DFT results

HSE06 gives a (110) thin film of Sr2Au2Bi (thickness ≈ 14 Å, indices referred to the ordered cell, Ca substituted for the outermost Sr) (remark: doubtful) a work function of 2.97 eV.
HSE06 predicts that As substituting for Se (site 4 of 4) in Mg3Pb4S3Se4 [Cm] (1 in 12) (remark: doubtful) has a net spin moment of the cell of 0.500 μB and a largest spin moment on one atom of 0.151 μB.
PBEsol+U gives melilite-type Ba2CuGe2O7(100) surface (4.2 Å thick film) a largest spin moment on one atom of 0.583 μB.
HSE06 predicts that Hg substituting for In (site 2 of 2) in TlIn4I5 [C2/m] (1 in 12) has a calculated widest gap near the Fermi level of 1.630 eV and a calculated gap between filled and empty levels of 0.000 eV.
HSE06 predicts that a neutral Te vacancy (site 1 of 4) in MgZn3S2Te2 [P3m1] (48-atom cell) has a calculated widest gap near the Fermi level of 0.847 eV and a calculated gap between filled and empty levels of 0.847 eV.
PBEsol+DMFT predicts that a neutral W monovacancy in V2W2CN3 [Fmm2, orthorhombic] (supercell of 24 atoms) has a largest lasting moment of a d shell in the paramagnet of 0.490 μB and a largest instantaneous moment of a d shell of 1.763 μB.
PBEsol predicts that the (100) surface of In3P2As [C2] (12.6 Å film) has a surface energy of 0.65 J/m2.
PBEsol predicts that MgScCu2Ga2(11-20) surface [P-3m1, trigonal] (4.2 Å thick film) has a calculated band gap of 0.00 eV.
rev-vdW-DF2 predicts that Sr2In4O7N [P1, triclinic] (well-separated dopants) has a net spin moment of the cell of 2 μB and a largest spin moment on one atom of 0.518 μB.
r²SCAN+SOC gives Ti3Ir(010) surface [Immm, orthorhombic] (4.4 Å thick film) a density of states within about 0.2 eV of the Fermi level of 1.655 states/eV per atom.
r2SCAN predicts that AuCu2In4(100) surface [C2/m, monoclinic] (10.7 Å thick film) has a mean distance to the nearest neighbour of 2.648 Å, a distance between the film's outermost nuclei of 10.07 Å and a shortest distance between two atoms of 2.579 Å.
HSE06 predicts that Mg6Te5Se [C2/m, monoclinic] has a calculated band gap of 1.18 eV.
OFR2 gives CaNi4Ga6 [P-6m2] a volume of 14.4 Å³/atom.
PBEsol predicts that Hg substituting for Zn in Fe2ZnAl [I4/mmm] (1 in 9) has a substitution energy of 1.18 eV.
LDA gives Sn substituting for P (next to 3 Al and 1 Ga) in Ga2AlPSb2 [P1] (1 in 6) (remark: doubtful: it includes the strain energy of another functional's geometry) a substitution energy of 1.37 eV.
HSE06 predicts that HfPdNi [I4mm, tetragonal] has a calculated band gap of 0.00 eV.